Computed values

At the r2SCAN level, rhombohedral NaTiAlTaO6 in R3, rhombohedral shows a computed band gap Eg of 0.92 eV.

According to HSE06, monoclinic La2WMoC3 in Cm, monoclinic has a computed band gap Eg of 0.00 eV.

At the r2SCAN+SOC level, the (100) surface of SrScP in P4/nmm (10.4 Å film) shows a computed band gap Eg of 0.00 eV.

According to HSE06, tetragonal Mg3Au2In in P4/mmm, tetragonal has a computed band gap Eg of 0.00 eV.

At the HSE06 level, orthorhombic ScGa3Al2P6 in C222, orthorhombic shows a computed band gap Eg of 2.27 eV.

According to HSE06, the (100) tetragonal WMnNi2 surface in I4/mmm, tetragonal (film thickness 7.1 Å) has a computed band gap Eg of 0.00 eV.

At the HISS level, the (101) tetragonal Co3PdNi2 surface in P4/mmm, tetragonal (film thickness 4.9 Å) shows a computed band gap Eg of 0.00 eV.

At the r2SCAN level, the (100) stannite Cu2HgGeS4 surface in I-42m, tetragonal (film thickness 10.9 Å) shows a computed band gap Eg of 0.00 eV. In the lab, bulk Cu2HgGeS4 (high-temperature orthorhombic, Pmn21) shows a band gap of 1.6 eV.